Q: What does r²SCAN+rVV10 give for AlCl7Se (P1, No. 1)?
A: The theoretical smallest direct band-gap energy Eg,dir is 3.17 eV.

Q: What does HSE06 give for CeH2O6P2 (P-3m1, No. 164)?
A: The theoretical smallest direct band-gap energy Eg,dir is 3.24 eV.

Task: estimate the r²SCAN+rVV10 result for Cl6Cu2U (P-62m, No. 189).
Answer: theoretical smallest direct band-gap energy Eg,dir 0.21 eV

Task: estimate the HSE06 result for Ni3P4Th3 (I-43d, No. 220).
Answer: theoretical smallest direct band-gap energy Eg,dir 1.65 eV

Task: estimate the HSE06 result for Cu3KO2 (C2/c, No. 15).
Answer: theoretical smallest direct band-gap energy Eg,dir 2.77 eV

Q: What does HSE06 give for Li2SiO3 (lithium metasilicate) (Cmc21, No. 36)?
A: The theoretical smallest direct band-gap energy Eg,dir is 7.50 eV.

Task: estimate the HSE06 result for CsF2HO2Tc (Pnma, No. 62).
Answer: theoretical smallest direct band-gap energy Eg,dir 3.18 eV and theoretical density 4.97 g/cm^3

Task: estimate the HSE06 result for CuGaS4Zn2 (Pmn21, No. 31).
Answer: theoretical smallest direct band-gap energy Eg,dir 2.73 eV